Simulation summary

2H-SiC (space group P63mc), (10-10) surface, 13.3 Å film, hydrogen-capped; HSE06@PBE; electron affinity: 2.00 eV
m-hafnium dioxide (010) surface, 10.3 Å thick; HSE06@PBE; electron affinity: 1.57 eV [experiment: HfO2 (phase not stated): electron affinity = 2.5 eV]
rhombohedral Pb4SnSe5 (010) surface (space group R-3m), 4.3 Å thick; DFT (LDA); electron affinity: 3.66 eV
titanium(IV) oxide(B), (110) slab, 10.7 Å thick; HSEsol; electron affinity: 4.15 eV [experiment: TiO2 (phase not stated): electron affinity = 4.8 eV (single crystal, (110) face, derived from measured work function minus bulk Fermi level depth, UPS and conductivity)]
CdZnSe2 (space group P3m1), (11-20) surface, 8.3 Å film; HSE06@PBE; electron affinity: 3.78 eV
trigonal AlGaN2 (11-20) surface (space group P3m1), 7.9 Å thick; DFT-PBEsol; electron affinity: 3.61 eV
W4S3O5, sheet; PBEsol0 (remark: doubtful); electron affinity: 3.41 eV
rock-salt PbTe (space group Fm-3m), (001) surface, 13.1 Å film; DFT-HSE06; electron affinity: 3.37 eV [experiment: PbTe (cubic, Fm-3m): electron affinity = 4.6 eV (298 K)]
orthorhombic HfZr2TiS8 (space group Amm2), sheet, layer count 2; PBE+D3(BJ) (remark: doubtful); electron affinity: 5.66 eV
silicon(IV) oxide, (0001) film, thickness t ≈ 7 Å; PBEsol+D3(BJ); electron affinity: 5.05 eV
wurtzite AlSb (space group P63mc), (11-20) surface, 10.9 Å film; DFT-PBEsol; electron affinity: 3.94 eV [experiment: AlSb (zincblende, F-43m): electron affinity = 3.65 eV]
monoclinic CaMgH4 (100) surface (space group P21/m), 11.5 Å thick; DFT-PBE; electron affinity: 3.20 eV
Ga2AsSb, (11-20) film, ~8 Å slab cut parallel to the {110} planes of the cubic parent structure; PBEsol+D3(BJ); electron affinity: 3.85 eV
indium mononitride, (110) film, approximately 11 Å thick, with Sc on the outermost In sites; DFT-PBEsol; electron affinity: 2.88 eV
zinc-blende SnGe (110) surface, film thickness: 8.7 Å, termination: H; DFT-HSE06; electron affinity: 3.44 eV
monoclinic LiSbSe2 (010) surface (space group Cm), 11.4 Å thick; HSE06@PBE; electron affinity: 4.14 eV
In3GaSe4 (space group Pm), sheet, 2 layers; PBE+D3(BJ) (remark: doubtful); electron affinity: 4.61 eV
aluminium nitride, sheet; revPBE; electron affinity: 2.23 eV
orthorhombic SnSeS (110) surface (space group Imma), 5.3 Å thick; DFT-PBE; electron affinity: 4.62 eV
CaV2O6 (space group C2/m), (110) surface, 10.4 Å film; DFT-PBEsol; electron affinity: 4.88 eV
zinc-blende boron monophosphide (110) surface (space group F-43m), 11.3 Å thick; DFT-HSE06; electron affinity: 4.98 eV
CsCl-type caesium hydride (110) surface, 5.4 Å thick; DFT-PBEsol; electron affinity: 0.66 eV
Al3B2P5 (space group Imm2), (100) surface, 5.4 Å film; HSE06@PBE; electron affinity: 5.06 eV
indium monoarsenide, (110) film, approximately 9 Å thick, with N on the outermost As sites; PBE0@PBE; electron affinity: 4.92 eV